Within r2SCAN+rVV10, MgPb$_2$As$_2$ in Cmc2$_1$ is found to have an electron mass (along c) of 0.19 m_e, an electron mass (along b) of 0.77 m_e and an electron mass (along a) of 1.1 m_e. MgNi$_2$Sn$_2$ in Pmmn was studied in r²SCAN, where its states at the Fermi level per eV per atom of its element (Ni 3d) equals 0.45, its states at the Fermi level per eV per atom of its element (Sn 5s) equals 0.063 and its states at the Fermi level per eV per atom of its element (Sn 5p) equals 0.32. Within r2SCAN+rVV10 shifted to the HSE06 gap, Li$_2$PoBr$_6$ in P-31m is found to have a refractive index at 589 nm (across c) of 2.45 and a refractive index at 589 nm (along c) of 2.36. Within r²SCAN, Ba$_6$PtAu in P-31c is found to have a shear modulus of 7.7 GPa, a Young's modulus of 19.5 GPa, a Poisson ratio of 0.26, a density of 4.86 g/cm³, a hydrostatic bulk modulus of 13.6 GPa and a universal anisotropy index of 0.18. Cs$_2$Sn$_2$SeS$_2$ in C2/m was studied in r2SCAN+rVV10 shifted to the HSE06 gap, where its refractive index at 589 nm (at 27° from c) equals 2.56, its refractive index at 589 nm (at 59° from a) equals 3.47 and its refractive index at 589 nm (along b) equals 3.38. Within r²SCAN, YScPt$_4$Ga$_2$ in P-6m2 is found to have a states at the Fermi level of 0.50 per eV per atom. Within r2SCAN+rVV10, Cd$_4$MnTe$_4$Se in I-4 is found to have an energy above hull of 41 meV/atom, a cohesive energy of 2.71 eV/atom, a density of 5.58 g/cm³ and a formation energy with spin-orbit coupling of -0.551 eV/atom. Within r2SCAN+U, RbBiMnF6 in P312 is found to have a sizes of spin moments (with spin-orbit coupling, Mn) of 4.27 μB and a net spin moment (with spin-orbit coupling) of 5.00 μB per formula unit. Mn3Cr2Si3O12 in Ia-3d was studied in r2SCAN+U, where its bulk over shear modulus equals 2.16, its longitudinal sound speed equals 7.86 km/s, its transverse sound speed equals 4.21 km/s, its mean sound speed equals 4.70 km/s, its Debye temperature equals 644 K and its minimum lattice thermal conductivity equals 1.9 W/(m K). Mo$_2$(PO$_4$)$_3$ in P-1 was studied in r2SCAN+U, where its hole mass (at 7° from the normal to the ac plane) equals 28 m_e. Pd$_7$Ge in Fm-3m was studied in r²SCAN, where its mean Bader charge (Pd) equals -0.07 e and its mean Bader charge (Ge) equals 0.49 e. CsBa$_2$Ti$_2$F$_{11}$ in I-4m2 was studied in r2SCAN+U, where its net magnetic moment equals 0.12 μB/atom.